The etch step (*O)3SiF + CF4(g) → (*O)2SiF2 + *OCF3 (CF4 breaking the Si-O back bond) on a-SiO$_{2}$ surface with OH coverage of 4.1 nm⁻² (at the Si that starts bonded to F at 1.56, O at 1.61, O at 1.62 and O at 1.63 Å, whose 1.63 Å bond breaks, 1.45 nm² cell) was studied in r2SCAN+rVV10 (remark: not checked against measurements; one patch of a glass that a learned potential made; one site of one small amorphous model; the surface is metastable, as it has a lower form), where its reactant adsorption energy (negative if bound) equals -0.61 eV and its product energy relative to the separated reactants equals -1.74 eV.